MACE-MPA-0 (machine-learned potential) predicts that trigonal GdYPd6In (space group P3m1) has a formation energy of -0.7 eV atom⁻¹.
HSE06 predicts that a copper dopant on a palladium site in orthorhombic TaPd2 (space group Immm) (substitution level 1/18) (remark: doubtful: the cells may differ in a second way, such as a distortion that only some of them made, so their differences needn't come from the stated change) has a substitution energy of 0.9 eV.